MgSe in #212 | HSE06 | calculated bandgap: 2.52 eV [observed: MgSe (zinc blende, F-43m): band gap 4.05 eV (300 K)]